First-principles data

orthorhombic AuMn₂ (#63) by WC (remark: doubtful: it includes the strain energy of another functional's geometry) → E_f 0.1 eV/atom
Ga5AsSb4 (R3m) by DFT-PBEsol → E_f -0.1 eV/atom
HfZr2CN2 (P3m1) by DFT-PBE → E_f -1.5 eV/atom
CoTa2O6 (P42/mnm), spins ferromagnetic by revTPSS (remark: doubtful: it includes the strain energy of another functional's geometry) → E_f -2.3 eV/atom
tetragonal PbRbI₂Br (#123) by DFT-r2SCAN (remark: doubtful: it includes the strain energy of another functional's geometry) → E_f -1.3 eV/atom
WN (P63mc) by PET-OMat-S (machine-learned potential) → E_f -0.3 eV/atom [observed: WN (δ, WC-type, P-6m2): formation enthalpy -24.5 kJ/mol (298 K)]
Hf₄Se₄TeS₃, free-standing 2D crystal by DFT-PBE → E_f -1.4 eV/atom
orthorhombic CoFe₃B₄ (#20) by r²SCAN+rVV10 (remark: doubtful: it includes the strain energy of another functional's geometry) → E_f -0.3 eV/atom